Computed values

crystal & system & theory & remark & Al 2p3/2 BE (vs. E$_{vac}$ of the adsorbate-free surface, one-point calibration to experiment) [eV] \\
\hline
(101) face of alpha-cristobalite (SiO$_2$) bearing 4.9 NH$_2$ groups per square nanometer & Al atom (in AlCl2; bonded to 2 Cl, and to 2 N of the surface) of the adsorbed product of the step N-H* + AlCl3 → N-AlCl2* + HCl, coverage 0.61 per nm² & PBEsol ΔSCF on r2SCAN+rVV10 geometries & its lab check passed, but had no case like this; one of several forms of this termination; the surface is metastable, as it has a lower form; its calibration, in a metal, may not carry over; the product may have lower forms & 78.76 \\